* bare (110) face of molybdenum, full inhibitor layer of hexanethiol (bound by HexSH → C6H13* + S* + ½ H2), surface cell area 1.54 nm², 2.6 molecules nm⁻²: r2SCAN+rVV10 (remark: the first product reacted further; this form may be reached only by further steps) average C-Mo bond length to the surface 2.43 Å, mean Q_Bader of a molecule's largest adsorbed fragment -0.54 e, dipole moment change per cell with respect to the uninhibited surface (positive end outward = positive) 0.96 e Å